DFT results

Compound & Theory & Remark & Result \\
\hline
single Ir adatom at an A-type step on Ir(111) with 50% Si in the edge row, at every other site & transition-state theory on RPBE with r²SCAN+rVV10's prefactor & the same calculation in r2SCAN+rVV10 missed its lab check on barriers; the added element's arrangement is assumed; the prefactor is assumed, and may be tenfold off & step-edge exchange rate per path for adatom descent at 25 °C 8.9e+10 s⁻¹ \\
single ruthenium adatom at an A-type step, with its square microfacet, on Cu(111) & transition-state theory on RPBE with r²SCAN+rVV10's prefactor & the same calculation in r2SCAN+rVV10 missed its lab check on barriers; the adatom is metastable, as it's lower once it enters or rearranges the surface; the prefactor is assumed, and may be tenfold off & step-edge exchange rate per path for adatom descent at 25 °C 7e+10 s⁻¹ \\
isolated Rh adatom at an Zn-alloyed B-type step edge on Rh(111) (Zn in alternate edge sites) & transition-state theory on r²SCAN+rVV10 with PBEsol's prefactor & this method missed its lab check on barriers; the adatom is metastable, as it's lower once it enters or rearranges the surface; the slab's magnetism may be an artefact; the added element's arrangement is assumed; the prefactor is assumed, and may be tenfold off & step-edge exchange rate per path for adatom descent at 25 °C 1.7e+08 s⁻¹; step-edge exchange rate per path for adatom descent at 100 °C 1.2e+09 s⁻¹; step-edge exchange rate per path for adatom descent at 250 °C 1e+10 s⁻¹; step-edge exchange rate per path for adatom descent at 400 °C 3.3e+10 s⁻¹ \\
single molybdenum adatom at an A-type step, with its square microfacet, on Ru(0001) & transition-state theory on r²SCAN+rVV10 with PBEsol's prefactor & this method missed its lab check on barriers; the slab's magnetism may be an artefact; the prefactor is assumed, and may be tenfold off & step-edge exchange rate per path for adatom descent at 25 °C 3.2e+06 s⁻¹; step-edge exchange rate per path for adatom descent at 100 °C 5.1e+07 s⁻¹; step-edge exchange rate per path for adatom descent at 250 °C 1.2e+09 s⁻¹; step-edge exchange rate per path for adatom descent at 400 °C 6.8e+09 s⁻¹ \\